DFT results

Compound & Symmetry & System & Functional & Bader charge of one Hf atom 4.0 Å from the defect center [e] & Bader charge of one O atom 4.1 Å from the defect center [e] \\
\hline
monoclinic HfO2 & No. 14 & calcium–copper defect pair (Ca_Hf–Cu_i), q = -3 & r²SCAN & 2.56 & -1.36 \\